formula	theory	remark	energy change of the surface reaction, each species adsorbed on its own [eV]
cleavage of hydrogen from surface-bound SiH3N(CH3)2, with SiH2N(CH3)2 and H both staying adsorbed, on CoSi2(111) terminated by silicon	optB88-vdW//rev-vdW-DF2	not checked against measurements	-0.96